clean Ge(111)-2×2 with adatoms, neutral N atom on Ge's site, 1.66 nm² cell; r²SCAN+rVV10 (remark: includes a rearrangement of the surface); mean length of the N atom's bonds to the host (in an adatom's place) 1.92 Å; mean length of the N atom's bonds to the host (in the top atomic layer (a site that bears an adatom)) 1.94 Å; mean N–host bond distance with N in the 2nd atomic layer 2.04 Å